{"formula": "LaFe₄P₁₂", "sg": "Im3̄, No. 204", "case": "neutral vacant P site (VP), 34-atom cell, from the pure elements", "xc": "DFT-PBE", "remark": "doubtful: it includes the strain energy of another functional's geometry", "defect formation energy [eV]": 2.94}
{"formula": "Na₂HgO₂", "sg": "I4/mmm, No. 139", "case": "neutral Li interstitial (Liᵢ), 25-atom cell, from the pure elements", "xc": "DFT-PBEsol", "remark": "doubtful: it includes the strain energy of another functional's geometry", "defect formation energy [eV]": -0.63}
{"formula": "Cd₃ZnS₃Se", "sg": "P3m1, No. 156", "case": "neutral vacant S site (VS) (site 3 of 3), 32-atom cell, from the pure elements", "xc": "PET-OMAD-S (machine-learned potential)", "defect formation energy [eV]": 2.94}
{"formula": "zinc silicon nitride", "sg": "R3m, No. 160", "case": "neutral vacant N site (VN) (next to 1 Si), 28-atom cell, from the pure elements", "xc": "DFT-PBE", "defect formation energy [eV]": 1.57}
{"formula": "TiTaRu2", "sg": "P4/mmm", "case": "neutral Ta vacancy, 32-atom cell, from the pure elements", "xc": "PET-OMAD-S (machine-learned potential)", "defect formation energy [eV]": 1.14}
{"formula": "gallium(III) oxide", "sg": "P1̄, No. 2", "case": "neutral vacant O site (VO) (site 2 of 3), 30-atom cell, Ga-rich", "xc": "DFT-PBE", "defect formation energy [eV]": 1.36}
{"formula": "MgGePb₂N₄", "sg": "I4̄, No. 82", "case": "neutral vacant Pb site (VPb) (site 1 of 2), 32-atom cell, from the pure elements", "xc": "DFT (LDA)", "defect formation energy [eV]": 2.08}
{"formula": "RuBr3", "sg": "P63/mcm", "case": "neutral H interstitial, 24-atom cell, Ru-rich", "xc": "DFT-PBE", "remark": "doubtful: it includes the strain energy of another functional's geometry", "defect formation energy [eV]": 0.55}
{"formula": "ScGaAlN3", "sg": "P3m1", "case": "neutral N interstitial, 36-atom cell, from the pure elements", "xc": "DFT-r2SCAN", "remark": "doubtful: it includes the strain energy of another functional's geometry", "defect formation energy [eV]": 2.25}
{"formula": "Pb₅CdTe₆", "sg": "P1̄, No. 2", "case": "neutral Te antisite on the Pb site (TePb) (site 2 of 3), 24-atom cell, from the pure elements", "xc": "optB88-vdW", "remark": "doubtful: it includes the strain energy of another functional's geometry", "defect formation energy [eV]": 1.33}
{"formula": "SrAu₂O₄", "sg": "I4₁/a, No. 88", "case": "neutral Au self-interstitial (Auᵢ), 28-atom cell, from the pure elements", "xc": "MACE-MPA-0 (machine-learned potential)", "defect formation energy [eV]": 3.39}
{"formula": "strontium metasilicate", "sg": "Pm3̄m, No. 221", "case": "neutral vacant Si site (VSi), 40-atom cell, from the pure elements", "xc": "DFT-PBEsol", "defect formation energy [eV]": 11.04}